At the DFT (PBEsol) level, a sheet of Hf2ZrTaSe8 (-1% uniaxial strain in its plane, at right angles to a shortest lattice vector) shows a vacuum work function of 5.06 eV. According to DFT (PBEsol), a 2D form of TiSeTe (remark: doubtful) has a vacuum work function of 4.84 eV. At the DFT (PBE) level, a 2D form of MoReS<sub>2</sub>Te<sub>2</sub> (uniaxially strained by +1.2% along a shortest lattice vector) (remark: doubtful) shows a vacuum work function of 3.67 eV. At the BLYP level, a 2D form of MoSnS<sub>4</sub> shows a vacuum work function of 5.56 eV. According to r2SCAN meta-GGA, a 2D form of niobium(IV) selenide (NbSe<sub>2</sub>) has a vacuum work function of 5.72 eV. According to DFT (PBEsol), a 2D form of carbon (C) (under an in-plane biaxial strain of -1%) has a vacuum work function of 4.22 eV. According to HSE06 hybrid DFT, a 2D form of SnSTe (remark: doubtful: this k-mesh is coarse for a metal) has a vacuum work function of 5.73 eV. At the DFT (PBE) level, a two-dimensional structure of Zr2HfSnTe8 (-1.6% in-plane biaxial strain) shows a vacuum work function of 5.06 eV. According to DFT (PBE), a 2D form of SnSeTe (remark: doubtful) has a vacuum work function of 5.04 eV. At the DFT (PBE) level, a 2D form of WReS<sub>2</sub>Se<sub>2</sub> (remark: doubtful) shows a vacuum work function of 4.40 eV. At the DFT (PBE) level, a 2D form of Ge<sub>4</sub>S<sub>5</sub>Te<sub>2</sub>Se (remark: doubtful) shows a vacuum work function of 5.14 eV. At the r2SCAN meta-GGA level, a 2D form of WTaSe<sub>2</sub>Te<sub>2</sub> (remark: doubtful) shows a vacuum work function of 4.81 eV.